Simulation summary

cubic perovskite BaMoO3 (space group Pm-3m)
functional: r²SCAN
density: 7.01 g/cm³
energy relative to competing phases: -24 meV/atom
E$_{coh}$: 5.88 eV per atom
DOS at the Fermi level: 0.31 per eV per atom
observed: density 7.079 g/cm³ (perovskite type, X-ray cell volume)

Sc$_{2}$Fe$_{3}$Ru (space group P6$_{3}$/mmc, hexagonal), double counting: fixed, bands: r2scan, kelvin: 600
functional: r²SCAN+DMFT at 600 K with a fixed double counting
spectral weight on magnetic ions normalised to the total at the poorer edge of the DMFT energy gap, assigned 0 if there is no gap or a broad band sets it: 0.00 %